Calculated properties

1. MgNiZn₃ in P1: DFT-r2SCAN resistivity times mean free path along worst axis 20.3 ×10⁻¹⁶ Ω m²
2. H3PO4 in P21/c: r²SCAN+rVV10 elastic constant (C46) 2.5 GPa
3. Ca₂Au₂Bi in Cmmm: r²SCAN+rVV10 shear modulus 23.5 GPa, Young's modulus 61.9 GPa, Poisson ratio 0.32, density 9.14 g/cm³, hydrostatic bulk modulus 55.6 GPa, universal anisotropy index 0.61
4. Cs₂Sb₄O₁₁ in C2/m: r²SCAN + SOC valence spin splitting 0.00 meV, valence spin splitting coefficient α 0.00 eV Å, conduction spin splitting 0.00 meV, conduction spin splitting coefficient α 0.00 eV Å
5. TiGaAl in Cmcm: DFT-r2SCAN quadrupole coupling size (Ga) 31.0 MHz, highest NQR line (Ga) 17.5 MHz, field gradient Vzz (Al) -0.05 ×10²¹ V/m², field gradient's asymmetry (Al) 0.72, quadrupole coupling size (Al) 0.191 MHz, highest NQR line (Al) 0.053 MHz
6. Ba₁₂RhPd₆ in R3̄: DFT-r2SCAN formation energy -0.41 eV per atom
7. TiTaP₂ in P3̄m1: DFT-r2SCAN electrons per atom (filled shells, Ti 3d) 3.0, band centre from the Fermi level (filled shells, Ti 3d) -2.30 eV, electrons per atom (filled shells, Ta 5d) 4.1, band centre from the Fermi level (filled shells, Ta 5d) -3.23 eV, electrons per atom (filled shells, P 3p) 3.7, band centre from the Fermi level (filled shells, P 3p) -4.03 eV
8. patronite VS4 in C2/c: DFT-r2SCAN mean field temperature 461 K, Curie Weiss temperature -391 K, magnon bandwidth 423 meV, fastest magnon speed 200 km/s
9. Ti₅TaPt₂ in P4̄m2: DFT-r2SCAN log moment slope with log volume 1.90, hydrostatic bulk modulus 179 GPa
10. SrZn2AlGe in Imm2: DFT-r2SCAN mean Bader basin volume (Sr) 18.7 Å³, mean Bader basin volume (Zn) 19.7 Å³, mean Bader basin volume (Al) 13.4 Å³, mean Bader basin volume (Ge) 28.8 Å³
11. lutetium scandate in P6₃cm: r²SCAN shifted to the HSE06 gap refractive index at long wavelengths 1.95, electronic permittivity 3.79, refractive index at 589 nm 1.98, birefringence at long wavelengths 0.037, birefringence at 589 nm 0.042, Abbe number 45
12. CaLaMg₂In₂ in P3̄m1: DFT-r2SCAN mean Bader charge (Ca) 1.33 e, mean Bader charge (La) 1.17 e, mean Bader charge (Mg) 1.18 e, mean Bader charge (In) -2.43 e
13. CuZnRuO₄ in Imma: r²SCAN+U field gradient Vzz (Cu) -13.4 ×10²¹ V/m², field gradient's asymmetry (Cu) 0.14, quadrupole coupling size (Cu) 71.1 MHz, highest NQR line (Cu) 35.6 MHz, field gradient Vzz (Zn) -1.62 ×10²¹ V/m², field gradient's asymmetry (Zn) 0.30
14. CsGdNiO₃ in Cmcm: r²SCAN+U shifted to the HSE06 gap refractive index at long wavelengths 1.88, electronic permittivity 3.52, refractive index at 589 nm 1.92, birefringence at long wavelengths 0.107, birefringence at 589 nm 0.126, Abbe number 28
15. AgGeF₅ in C2/c: r²SCAN shifted to the HSE06 gap onset of direct absorption at 1 per μm 5.02 eV, computed onset above band gap 0.65 eV, onset of direct absorption at 10 per μm 7.88 eV, direct absorption at 589 nm 0.00 per μm, efficiency of an ideal solar cell 0.5 μm thick by direct absorption 0.0 %
16. SrIrGa₆ in P4/mmm: DFT-r2SCAN plasma frequency 5.16 eV, rms Fermi velocity 7.88 ×10⁵ m/s, resistivity times mean free path 15.4 ×10⁻¹⁶ Ω m², lowest plasma frequency 4.02 eV, highest plasma frequency 5.64 eV, resistivity times mean free path along best axis 12.9 ×10⁻¹⁶ Ω m²
17. Ag₂CdSnS₄ in I4̄2m: r²SCAN+rVV10 mean electron effective mass 0.14 electron masses
18. ScPd₂Zn in P4/mmm: DFT-r2SCAN shear modulus 46.2 GPa, Young's modulus 124 GPa, Poisson ratio 0.35, density 8.47 g/cm³, hydrostatic bulk modulus 135 GPa, universal anisotropy index 2.0
19. BaSrCu₃CmO₇ in Pmm2: r²SCAN+U formation energy -2.04 eV per atom
20. BaEuCu2S2F2 in P4mm: DFT-r2SCAN mean electron effective mass 0.53 electron masses
21. Ru₃IrO₈ in Immm: DFT-HSE06 mean electron effective mass 0.60 electron masses
22. MgHfCl₆ in P3̄1c: r²SCAN+rVV10 electron mass (in the ab plane) 5.5 m_e, electron mass (along c) 21 m_e
23. C₁₁H₁₁BrN₂O₂S in P1̄: r²SCAN+rVV10 distance to the next valence band 0.10 eV
24. AgScZrS₄ in Imma: DFT-r2SCAN gap slope with pressure -32.1 meV/GPa, computed gap slope with log volume 2.41 eV, computed least direct gap slope with log volume 2.41 eV, hydrostatic bulk modulus 75.1 GPa